{"formula": "germanium(II) fluoride", "sg": "Pnma", "xc": "vdW-DF", "mean electron effective mass [electron masses]": 1.04}
{"formula": "Lu₂YAlO₆", "sg": "I4/m", "xc": "DFT-PBEsol", "mean electron effective mass [electron masses]": 0.35}
{"formula": "Ca₂TiSnO₆", "sg": "P4mm", "case": "keeping the Pb₂TiSnO₆ lattice", "xc": "WC", "remark": "doubtful", "mean electron effective mass [electron masses]": 0.72}
{"formula": "ordered KCl₀.₇₅Br₀.₂₅", "sg": "Pmmm", "case": "+2.4% biaxial strain parallel to (010), zero out-of-plane strain", "xc": "LAK", "mean electron effective mass [electron masses]": 0.39}
{"formula": "TiCoBi", "sg": "F-43m", "case": "keeping the ZrCoBi lattice", "xc": "DFT-PBEsol", "mean electron effective mass [electron masses]": 2.28}
{"formula": "magnesium nitride chloride", "sg": "R-3m", "xc": "DFT-PBEsol", "mean electron effective mass [electron masses]": 0.24}
{"formula": "barium nitridoborate", "sg": "P2₁2₁2₁", "xc": "DFT-PBE", "remark": "doubtful: the result may have an error that comes from the set-up or the analysis", "mean electron effective mass [electron masses]": 0.69}
{"formula": "GeSiO4", "sg": "Cmmm", "case": "+1.6% uniaxial strain along [100], other dimensions held", "xc": "DFT-PBEsol", "mean electron effective mass [electron masses]": 0.33}
{"formula": "PbSrHf₂O₆", "sg": "P4/mmm", "case": "keeping the BaSrHf₂O₆ lattice", "xc": "DFT-r2SCAN", "remark": "doubtful", "mean electron effective mass [electron masses]": 0.83}
{"formula": "Mg3Se2S", "sg": "Cmc21", "case": "+0.5% biaxial strain in the (010) plane", "xc": "PBE+D3(BJ)", "mean electron effective mass [electron masses]": 0.20}
{"formula": "Y₂InN₃", "sg": "P-3m1", "xc": "TPSS", "mean electron effective mass [electron masses]": 0.41}
{"formula": "GaAl₂N₃", "sg": "Cm", "case": "+3.6% biaxial strain parallel to (001), zero out-of-plane strain", "xc": "DFT-PBE", "mean electron effective mass [electron masses]": 0.23}
{"formula": "HfSi₆C₇", "sg": "R3m", "xc": "GFN1-xTB (tight binding)", "remark": "doubtful", "mean electron effective mass [electron masses]": 5.35}
{"formula": "ordered Mg₀.₅Zn₀.₅O", "sg": "Cm", "case": "+4.5% [001] uniaxial strain", "xc": "DFT-PBE", "mean electron effective mass [electron masses]": 0.26}
{"formula": "alpha-quartz silicon(IV) oxide", "case": "+0.75% (0001) biaxial strain", "xc": "PBE+D4", "mean electron effective mass [electron masses]": 0.50, "observed": "SiO2 (amorphous): electron mass 0.5 m_e (film, tunnelling effective mass, thermally grown thin oxide, Fowler-Nordheim tunnelling)"}
{"formula": "tetragonal LiH₂N", "case": "under an applied pressure of 6 GPa", "xc": "DFT-PBEsol", "mean electron effective mass [electron masses]": 0.58}
{"formula": "trimagnesium diphosphide", "sg": "P-3m1", "xc": "DFT-PBE", "mean electron effective mass [electron masses]": 0.34}
{"formula": "calcium carbonate", "sg": "Pnma", "xc": "DFT-r2SCAN", "mean electron effective mass [electron masses]": 1.32}
{"formula": "SnTi₃O₈", "sg": "P-4", "xc": "BLYP", "remark": "doubtful", "mean electron effective mass [electron masses]": 2.46}
{"formula": "ordered Mg₀.₂₅Zn₀.₇₅O", "sg": "Cm", "case": "+4.5% (001) biaxial strain", "xc": "DFT-PBEsol", "mean electron effective mass [electron masses]": 0.18}
{"formula": "ScCu₂GaO₄", "sg": "C2/m", "xc": "WC", "mean electron effective mass [electron masses]": 0.47}
{"formula": "zinc-blende ZnSe", "sg": "F-43m", "xc": "WC", "mean electron effective mass [electron masses]": 0.09, "observed": "electron mass 0.14 m_e (298 K)"}
{"formula": "AsB3O6", "sg": "C2", "case": "+3% uniaxial strain along [001], other dimensions held", "xc": "DFT-r2SCAN", "mean electron effective mass [electron masses]": 1.34}
{"formula": "dolomite CaMgC₂O₆", "xc": "DFT-PBEsol", "mean electron effective mass [electron masses]": 1.70}